First-principles data

Crystal; Case; Functional; Remark; Result
H at an interstitial site in amorphous In-Al-Zn oxide (In:Al:Zn = 3:1:2 at. ratio); simulation cell of 154 atoms, sample ID 2, Fermi level at the conduction band bottom, energies vs. ½H₂; HISS; "a learned potential made the glass; not checked against measurements"; "formation energy of the most favorable site in the +1 charge state -0.95 eV; energy of formation at the most favourable site (charge -1, only the hydride included at -1) 0.21 eV"
V_O in a-In-Zn-O (In:Zn = 5:1); simulation cell of 174 atoms, sample ID 4, Fermi level at the conduction band bottom, energies vs. ½O₂; HSE06 (relaxed in HSE06); "a learned potential made the glass; not checked against measurements"; formation energy of the most favorable site in the +2 charge state 1.01 eV
interstitial H in amorphous Sn-Zn oxide (Sn:Zn = 1:2); 154-atom sample no. 2, Fermi level at the conduction band minimum, against ½H2; DD-PBE0; "a learned potential made the glass; not checked against measurements; corrected for the glass's own relaxation"; formation energy of the most favorable site in the +1 charge state -0.93 eV
interstitial H in amorphous In-Ga-Zn oxide (In:Ga:Zn = 1:1:4); 156-atom sample no. 6, Fermi level at the conduction band minimum, against ½H2; DD-PBE0; "a learned potential made the glass; not checked against measurements"; formation energy at the energetically preferred site for a hydroxyl beside a pair of trapped electrons, net charge -1 0.01 eV
interstitial H in amorphous InGaZnO4; 168-atom sample no. 2, Fermi level at the conduction band minimum, against ½H2; HISS; "a learned potential made the glass; not checked against measurements"; formation energy at the energetically preferred site for a hydroxyl beside a pair of trapped electrons, net charge -1 0.26 eV